Simulation summary

Ir$_2$O$_2$F$_3$, film with its surfaces parallel to the (001) planes, slab thickness of about 11 Å, indexed in the ordered cell, F atoms nearest the surface replaced with Cl; DFT-PBEsol (remark: doubtful: the cells may be in different spin or electronic states, so their differences needn't come from the stated change); density of states within about 0.2 eV of the Fermi level 0.493 states/eV per atom
europium (Eu) (#194); hybrid DFT (HSE06); density of states within about 0.2 eV of the Fermi level 1.170 states/eV per atom; spin polarisation near the Fermi level 32.85 %; largest spin moment on one atom 7.553 μB [experimental value: Eu (bcc, Im-3m): ordered moment 5.9 μB (for Eu, neutron diffraction)]
TiTe (Pnma); hybrid DFT (HSE06); density of states within about 0.2 eV of the Fermi level 0.334 states/eV per atom
CoMoGe, film with its surfaces parallel to the (001) planes, slab thickness of about 14 Å, indexed in the ordered cell, Mo atoms nearest the surface replaced with Ta; DFT (r2SCAN) (remark: doubtful: the cells may be in different spin or electronic states, so their differences needn't come from the stated change); density of states within about 0.2 eV of the Fermi level 0.639 states/eV per atom
Sn3AsTe2 (C2/m); DFT (LDA); density of states within about 0.2 eV of the Fermi level 0.506 states/eV per atom
Al$_4$YMg (#164), (10$\bar{1}$0)-oriented surface, slab thickness = 4.8 Å; HSEsol (remark: doubtful); density of states within about 0.2 eV of the Fermi level 0.424 states/eV per atom
Ta$_2$Ti (#139), (110)-oriented surface, slab thickness = 13.9 Å; TASK; density of states within about 0.2 eV of the Fermi level 1.393 states/eV per atom
Sn$_3$In$_8$ (#12), (110)-oriented surface, slab thickness = 4.3 Å; hybrid DFT (HSE06) (remark: doubtful); density of states within about 0.2 eV of the Fermi level 0.398 states/eV per atom
AuBi2As, (11-20) film, about 10 Å thick (on the ordered crystal's own axes), with Ag for the outermost Au; DFT (LDA); density of states within about 0.2 eV of the Fermi level 0.435 states/eV per atom
Ga$_2$Pt$_2$SrBa (#164), (11$\bar{2}$0)-oriented surface, slab thickness = 6.5 Å; optB88-vdW; density of states within about 0.2 eV of the Fermi level 0.586 states/eV per atom
Ta$_2$HfN (#129), (100)-oriented surface, slab thickness = 6.5 Å; hybrid DFT (HSE06); density of states within about 0.2 eV of the Fermi level 0.541 states/eV per atom
Mo$_2$WTa (#71), (010)-oriented surface, slab thickness = 9.0 Å; DFT (r2SCAN); density of states within about 0.2 eV of the Fermi level 0.689 states/eV per atom
WC-type ZrSe (#187), (11$\bar{2}$0)-oriented surface, slab thickness = 10.6 Å; MS-PBEl; density of states within about 0.2 eV of the Fermi level 0.465 states/eV per atom
ZrInAl2 (I-4m2), (100) surface, 4.0 Å film; DFT (r2SCAN) (remark: doubtful); density of states within about 0.2 eV of the Fermi level 0.668 states/eV per atom
HfAuAg (P4/nmm), (100) surface, 5.1 Å film; DFT (r2SCAN); density of states within about 0.2 eV of the Fermi level 0.670 states/eV per atom
RhCoAs$_2$ (#11); DFT (r2SCAN); density of states within about 0.2 eV of the Fermi level 0.584 states/eV per atom